{"compound": "Hf2Zr2Se4Te3S", "system": "sheet", "method": "PET-OMAD-S (machine-learned potential)", "remark": "doubtful: the cell and its end members may not have kept one structure", "mixing enthalpy ΔH_mix with respect to Hf4Se4Te3S and Zr4Se4Te3S in the same 2D structure [meV per atom]": -0.588}